With a learned potential, on slabs that it relaxed and DFT didn't, we obtain for strontium fluoroberyllate in I41/amd an average surface energy of the equilibrium crystal shape from slabs relaxed with a machine-learned potential rather than DFT of 0.56 J m⁻², a Wulff area fraction of the main facet family from slabs relaxed with a machine-learning potential but not with DFT of 56 %, a flatness of the equilibrium crystal shape from slabs relaxed with a machine-learning potential rather than DFT of 1, an elongation of the Wulff polyhedron based on surface slabs relaxed by a machine-learned force field instead of DFT of 1.66 and an equilibrium morphology sphericity (slabs optimised by ML potential, not by DFT) of 0.87.
Calculations on PdGe2Te2Se2 in R-3m with r²SCAN yield a volume of 25.3 Å^3/atom.
Calculations on threefold vacancy beside Ta and Sc in HfO2 at Δμ(O) = −2 eV with r2SCAN (Freysoldt) yield a thermal ionization energy of the first trapped electron of 1.71 eV, an effective electron correlation energy U of 0.243 eV and a binding energy E_bind of 0.554 eV.
Calculations on cubic Laves phase Ni2Pu with r²SCAN yield a density ρ of 13.46 g/cm^3, an energy above the lowest-energy combination of other phases of -75 meV per atom, a cohesive energy of 4.49 eV atom⁻¹ and an electronic density of states at the Fermi level N(EF) of 0.51 per eV per atom. Experiment gives it a density of 13.1 g/cm³ (Cu2Mg type, X-ray).